Calculated properties

compound; space group; system; functional; remark; result
Cl/Ru(0001) with 4.0 Cl atoms nm⁻² adsorbed on the originally clean surface; -; surface area of 0.76 nm² per cell; r2SCAN+rVV10; -; "initial mean Bader charge of surface Ru later bonded to 1 added Cl -0.06 e; mean net atomic charge (Bader) after modification, surface Ru with 1 added Cl neighbours 0.10 e; dbb(Ru–Ru), mean over intact back bonds, before modification, surface Ru bonded to 1 added Cl 2.656 Å; average length of the unbroken Ru–Ru back bonds after surface modification, for surface Ru atoms with 1 added Cl attached 2.660 Å"
adsorbed SiC on the Ni-terminated (100) surface of δ-Ni2Si (axis convention b < a < c); -; -; rev-vdW-DF2; "this method missed its lab check; the surface itself rearranges"; formation energy E_f with respect to gaseous CH4, SiH4 and H2 1.84 eV
the gas-phase dissociation GaCl3(AsH3)⁻ (in loosely held pieces) → GaCl2(AsH3) + Cl⁻; -; -; ωB97M-V//ωB97X-D3(BJ); not checked against measurements; energy change on dissociation at 0 K 2.29 eV
Rh interstitial in a-ZrB2; -; relaxed from the largest voids, site-averaged; PBEsol on r2SCAN geometries; "not checked against measurements; a learned potential made the glass"; incorporation energy with respect to bulk Rh -0.83 eV
the gas-phase reaction MoF5(hmds) → MoF5 + hmds; -; hmds: bis(trimethylsilyl)amido; a collision-limit estimate on PBE0-D3(BJ); not checked against measurements; "log10 of an upper bound on the high-pressure rate constant in s⁻¹ at 200 °C -3.3; log10 of an upper bound on the high-pressure rate constant in s⁻¹ at 300 °C 1.1; log10 of an upper bound on the high-pressure rate constant in s⁻¹ at 400 °C 4.1"
tetragonal Al3Zr; I4/mmm, no. 139; Mg(Al), D0_23-ordered, aluminum site at Wyckoff 4c; DFT-PBEsol; not checked against measurements; "formation energy relative to the most stable Mg site in the extreme Al-rich limit, where a native defect has zero formation energy 1.17 eV; formation energy relative to the most stable Mg site in the extreme Zr-rich limit, where a native defect has zero formation energy 0.16 eV; formation energy above that of the most favorable Mg site, for chemical potentials at the middle of their allowed range 0.16 eV"
monoclinic ZrO2; P21/c; interstitial N, charge +2, C1 symmetry, local vibrational mode: the highest of 2; DFT (r2SCAN); -; "fractional contribution of the defect's nitrogen atom to the kinetic energy of the mode 0.63; mode kinetic energy fraction on O at 1.36 Å from the defect's N 0.22; mode kinetic energy fraction on O at 1.37 Å from the defect's N 0.14"
intact In–O bond near the amorphous Al2O3/amorphous InGaZnO4 interface; -; 3.3 Å into the amorphous InGaZnO4 from interface 2, total charge 0, reaction: In-O + NH3 → In-NH2 + H-O; hybrid DFT (HSE06); "one path at one site in one model; not checked against measurements"; "ΔEIS vs. neutral site + NH3(g) 0.42 eV; apparent reaction barrier measured from the isolated neutral site and gaseous NH3 1.39 eV; energy of the final state with respect to the neutral site plus free NH3 0.88 eV"
a-HfO2 with 6.7 F/nm²; -; reaction F* + BuSH → SBu* + HF (BuSH = butanethiol), at a gas pressure of 10 Pa, in a 1.19 nm² simulation cell; transition-state theory on ωB97M-V//r2SCAN+rVV10; "r2SCAN+rVV10 missed its lab check on sticking probabilities; one patch of a glass that a learned potential made; other bonds change too; the slab has a lower form"; base-10 logarithm of the reverse rate coefficient in s⁻¹ at 250 °C 7.3
Pt (111), bare; -; reaction aniline → NHPh* + H* (by N-H scission), A = 1.07 nm² per cell; RPBE//r2SCAN+rVV10; "r2SCAN+rVV10 missed its lab check on barriers; its electronic state is in doubt"; "ΔE‡ (from the adsorbed state) 1.26 eV; TS energy relative to separated reactants 1.07 eV"
alpha-quartz SiO2; P3221; C on Si's site next to a vacancy of Si, charge -3, spin 1/2, about C1 symmetry, nucleus: C with 3 O at 1.20 to 1.35 Å, part of the defect, 6.07 Å from the atom with the most spin; hybrid DFT (HSE06); HSE06, which gave the structure, may spread the hole too far; "A_iso(¹³C) 0.00 MHz; ¹³C anisotropic hyperfine parameter b (A∥ = a + 2b) 0.06 MHz; Voronoi spin population of the atom 0.000 electrons"
gas-phase dissociative electron attachment e⁻ + SiH2(OMe) → SiH(OMe) + H⁻; -; -; PBE0-D3(BJ)//ωB97X-D3(BJ); not checked against measurements; thermodynamic threshold (T = 0 K) 1.80 eV
Cu_Ru at the Σ5 (310)[001] STGB of CsCl-type RuAl; -; 1 solute atom per 0.84 nm²; RPBE; not checked against measurements; energy of the solute at its most stable segregation site minus that on a substitutional site in bulk RuAl -0.05 eV
reaction Ti(N(CH3)2)Cl* → Ti(N(CH3)2)* + Cl* on Si-terminated C54-TiSi2(111); -; -; r2SCAN+rVV10//rev-vdW-DF2; this method puts whole depositions too far uphill; reaction energy with each species adsorbed separately 0.70 eV
(Al, Ta) co-doped rutile TiO2 with 1 Al and 1 Ta on Ti sites in 8 formula units; -; lowest-energy configuration found, (110) film coherently strained to RuO2, space group Cm, ideal rutile axes with a ≤ b, single domain at 0 K and constant strain; DFT (LDA); "the same calculation in r2SCAN+rVV10 missed its lab check; for one orientation of the dopants; the cell is polar, so this may be a frozen ferroelectric's response; undoped rutile TiO2 comes out much too soft"; "⟨εs⟩ 119; out-of-plane static κ 112; εs along a 102; static relative permittivity along the b axis 102; zero-frequency relative permittivity for E ∥ c 153"
cubic CsTe2O6; Fd-3m, no. 227; geometry optimized at the r²SCAN level; r2SCAN with spin–orbit coupling; its Fermi surface is small, so slight doping could change this greatly; ρλ at constant λ 158 ×10⁻¹⁶ Ω m²